First-principles data

| crystal | symmetry | system | method | remark | result |
|---|---|---|---|---|---|
| free pair of neutral carbon and gallium atoms | - | lowest-lying electronic state obtained | scalar-relativistic r2SCAN | - | highest occupied one-electron energy level at an internuclear separation of 0.9 Å -6.88 eV; highest occupied one-electron energy level at an internuclear separation of 1 Å -7.06 eV; highest occupied one-electron energy level at an internuclear separation of 1.1 Å -6.80 eV; highest occupied one-electron energy level at an internuclear separation of 1.2 Å -6.43 eV; highest occupied one-electron energy level at an internuclear separation of 1.3 Å -6.06 eV; highest occupied one-electron energy level at an internuclear separation of 1.4 Å -5.72 eV |
| Ti$_2$PbC | P6$_3$/mmc | - | r2SCAN | not checked against measurements | λ 0.355; a-axis transport EPC constant 0.393; transport electron-phonon coupling strength λ$_{tr}$ for current along c 0.406; ω$_{log}$ 26.0 meV |
| gas-phase oxygen transfer Ir(C2H4)Cp + N2O → IrO(C2H4)Cp + N2 | - | - | ωB97X-D3(BJ) | - | Hirshfeld charge of Ir in the first reactant 0.16 e; length of the reacting N–O bond in the second reactant 1.18 Å; Mayer bond index for the N-O bond that reacts in the second reactant 1.74; net atomic charge of the reacting N in reactant 2 by Hirshfeld partitioning 0.22 e |
| amorphous In-Zn oxide (In:Zn = 1:1) | - | 90 O atoms, defect-free, quenched sample 1 | r2SCAN | such values missed their lab check; a learned potential made the glass | all-site mean magnitude of C_Q (e²qQ/h) for ¹⁷O 2.57 MHz; mean abs(C_Q) of ¹⁷O (18 sites, O–metal CN = 3) 4.28 MHz; mean abs(C_Q) of ¹⁷O (71 sites, O–metal CN = 4) 2.15 MHz |
| reaction Ta((CH3)3CNH)N* → Ta((CH3)3CN)N* + H* on N-terminated ε-TaN(10-11) | - | - | RPBE//rev-vdW-DF2 | this method puts whole depositions too far uphill | energy change of the surface reaction, each species adsorbed on its own -0.74 eV |
| anatase TiO$_2$ co-doped with 4 Sc and 4 Sb on Ti sites per 8 formula units | - | most stable configuration found, cell and ions fully relaxed, I$\bar{4}$m2 symmetry | r2SCAN+rVV10 | not checked against measurements | calculated bandgap energy 3.45 eV |
| gas-phase adduct of Co(CO)$_3$ with Si$_2$H$_6$ preceding oxidative addition to form Co(SiH$_3$)$_2$(CO)$_3$ | - | doublet spin state | PW6B95-D3(BJ)//ωB97X-D3(BJ) | not checked against measurements | 298 K enthalpy referenced to the isolated reactants -49.9 kJ mol⁻¹ |
| gaseous bis(acetylacetonato)zinc (Zn(acac)2) | - | Zn atom (bonded to 4 O), gas phase, single molecule | r2SCAN on r2SCAN+rVV10 geometries | - | Bader atomic charge q(Zn) in the electronic ground state 1.37 e; Bader charge on Zn in the core-hole state, including the charge of the hole 1.98 e |